According to DFT (r2SCAN), Cr2FeNi in Pmmm has an average volume per atom of 12.4 Å³/atom.
According to r2SCAN+rVV10, NbSeI in #160 has a single-crystal elastic constant C11 of 85.1 GPa, a single-crystal elastic constant C12 of 27.8 GPa, a single-crystal elastic constant C13 of 23.7 GPa, a single-crystal elastic constant C33 of 93.0 GPa, a single-crystal elastic constant C44 of 25.9 GPa and a single-crystal elastic constant C14 of 4.8 GPa.
According to r2SCAN+rVV10, C6H6ClN in P21/c has a magnitude of the Cl quadrupole coupling constant of 68.2 MHz and a highest NQR transition frequency for Cl of 34.1 MHz.
At the DFT (r2SCAN) level, La2Au4ZnSn in #164 shows a single-crystal elastic constant C11 of 115 GPa, a single-crystal elastic constant C12 of 83.4 GPa, a single-crystal elastic constant C13 of 70.9 GPa, a single-crystal elastic constant C33 of 104 GPa, a single-crystal elastic constant C44 of 23.2 GPa and a single-crystal elastic constant C14 of -2.6 GPa.
At the hybrid DFT (HSE06) level, Ti8O13 in #148 shows a theoretical energy band gap of 1.84 eV.
At the DFT (r2SCAN) level, Y2Pd6P in #225 shows an ε′(633 nm) of 5.3 and an ε_2 at 633 nm of 7.8.
According to DFT (r2SCAN), TmPdZn in #62 has a heat of formation of -0.82 eV atom⁻¹.
At the r2SCAN shifted to the HSE06 gap level, Rb3NaHg2H8 in P-3m1 shows a direct optical absorption onset E_onset at 1 μm⁻¹ of 4.33 eV, a theoretical offset of the absorption onset above the band gap of 0.19 eV, a direct optical absorption onset E_onset at 10 μm⁻¹ of 4.70 eV, a direct optical absorption coefficient α at λ = 589 nm of 0.00 per μm and an ideal PCE at 0.5 μm absorber thickness (direct transitions only) of 0.0 %.
At the DFT (r2SCAN) level, MgSc2S3 in #164 shows a single-crystal elastic constant C11 of 158 GPa, a single-crystal elastic constant C12 of 64.2 GPa, a single-crystal elastic constant C13 of 61.5 GPa, a single-crystal elastic constant C33 of 166 GPa, a single-crystal elastic constant C44 of 69.3 GPa and a single-crystal elastic constant C14 of 18.4 GPa.
At the DFT (r2SCAN) level, MnAuZn3 in #63 shows a PDOS(E_F) of manganese 3d orbitals per eV per atom of Mn of 0.56, a PDOS(E_F) of gold 5d orbitals per eV per atom of Au of 0.085 and a PDOS(E_F) of zinc 3d orbitals per eV per atom of Zn of 0.008.
At the r2SCAN+SOC level, C12H12N2S2 in #4 shows a r2SCAN+SOC band gap of 2.97 eV.
At the r2SCAN+rVV10 level, LaCuTe2 in #14 shows an average volume per atom of 28.8 Å³/atom.
At the DFT (r2SCAN) level, Ti2V3Fe in R-3m shows a single-crystal elastic constant C11 of 248 GPa, a single-crystal elastic constant C12 of 123 GPa, a single-crystal elastic constant C13 of 140 GPa, a single-crystal elastic constant C33 of 232 GPa, a single-crystal elastic constant C44 of 74.6 GPa and a single-crystal elastic constant C14 of 11.1 GPa.
According to hybrid DFT (HSE06), Cs2Al2O(AsO4)2 in #2 has a theoretical lowest direct bandgap of 5.97 eV and a theoretical E_g^SOC of 5.93 eV.
At the DFT (r2SCAN) level, CaRuAl11 in C2/m shows a 4d orbital population per Ru atom (occupied states) of 7.7, a normalized first moment of the occupied Ru 4d projected density of states about E_F of -2.96 eV, a 3p orbital population per Al atom (occupied states) of 2.2 and a normalized first moment of the occupied Al 3p projected density of states about E_F of -4.28 eV.
At the r2SCAN+rVV10 level, MnTaTe2 in Cmce shows a theoretical energy band gap of 0.00 eV.
According to r2SCAN+rVV10, K3Tb3PaS8 in #166 has a ΔE to next VB (same spin) of 2.31 eV and an absolute VBM↑–VBM↓ separation of 2.27 eV.
According to DFT (r2SCAN), W2FeB2 in #71 has a reflectance at a wavelength of 450 nm of 50 %, a reflectance at a wavelength of 550 nm of 57 %, a reflectance at a wavelength of 633 nm of 58 % and a reflectance at a wavelength of 650 nm of 59 %.
According to DFT (r2SCAN), KLiPdF5 in #15 has a 3p orbital population per K atom (occupied states) of 6.0, an occupied K 3p band center relative to the valence band maximum of -11.90 eV, a 4d orbital population per Pd atom (occupied states) of 7.9, an occupied Pd 4d band center relative to the valence band maximum of -3.36 eV, a 2p orbital population per F atom (occupied states) of 5.7 and an occupied F 2p band center relative to the valence band maximum of -4.29 eV.
According to DFT (r2SCAN), Sr2Rh3PdSn4 in #115 has a V_zz at the Sr nucleus of 1.22 ×10²¹ V/m², a (V_xx − V_yy)/V_zz at the Sr site of 0.54, a magnitude of the Sr quadrupole coupling constant of 9.02 MHz, a highest NQR transition frequency for Sr of 1.47 MHz, a V_zz at the Pd nucleus of 7.43 ×10²¹ V/m² and a (V_xx − V_yy)/V_zz at the Pd site of 0.00.
According to DFT (r2SCAN), Sc4Co5Al in P4/mmm has a ⟨V_Bader⟩(Sc) of 10.5 Å³, a ⟨V_Bader⟩(Co) of 19.3 Å³ and a ⟨V_Bader⟩(Al) of 8.1 Å³.
At the DFT (r2SCAN) level, CoPtSi4 in R-3m shows a ħω_p of 4.86 eV, an rms electron group velocity at E_F of 8.68 ×10⁵ m/s, an electrical resistivity times electron MFP of 18.4 ×10⁻¹⁶ Ω m², an ω_p,min of 4.17 eV, a max. plasma freq. of 5.18 eV and a resistivity × MFP along the best axis of 16.2 ×10⁻¹⁶ Ω m².
At the r2SCAN+rVV10 shifted to the HSE06 gap level, Rb3LaDy2Te6 in #12 (remark: 4f levels left out) shows a theoretical offset of the absorption onset above the band gap of 0.74 eV, a direct optical absorption onset E_onset at 10 μm⁻¹ of 2.93 eV, a direct optical absorption coefficient α at λ = 589 nm of 0.00 per μm and an ideal PCE at 0.5 μm absorber thickness (direct transitions only) of 5.2 %.
According to DFT (r2SCAN), Tl2U3O8(IO3)4 in #2 has a 5f orbital population per U atom (occupied states) of 2.6, an occupied U 5f band center relative to the valence band maximum of -1.99 eV, a 5p orbital population per I atom (occupied states) of 2.2, an occupied I 5p band center relative to the valence band maximum of -5.53 eV, a 2p orbital population per O atom (occupied states) of 4.7 and an occupied O 2p band center relative to the valence band maximum of -2.66 eV.